Simulation summary

| Formula | Symmetry | System | Theory | Remark | Work function φ [eV] |
|---|---|---|---|---|---|
| tetragonal MoGeSi | P4/nmm, tetragonal | (1 0 0)-oriented surface, 8.5 Å film | hybrid DFT (HSE06) | - | 4.80 |
| Mg2Pd4Sn3 | C2/m | (110) surface, 7.8 Å film | hybrid DFT (HSE06) | - | 3.89 |
| RhNi4Cu4 | I4/mmm | (001) surface, 3.5 Å film | DFT (PBEsol) | - | 4.98 |
| YCuSb2 | P4/nmm | (100) surface, 4.3 Å film | TASK | doubtful | 4.04 |
| monoclinic Mo8W2Ta | C2/m, monoclinic | (0 0 1)-oriented surface, 17.8 Å film | r2SCAN+SOC | - | 4.02 |
| monoclinic Sn3Zr2S5Se5 | Cm, monoclinic | ultrathin sheet, 2 layers | rVV10 | - | 6.13 |
| tetragonal SnZn2Ag2 | P4/mbm, tetragonal | (1 0 1)-oriented surface, 10.7 Å film | hybrid DFT (HSE06) | - | 4.13 |
| monoclinic AlGa4In | C2/m, monoclinic | (1 0 0)-oriented surface, 13.5 Å film | mBEEF | doubtful | 4.15 |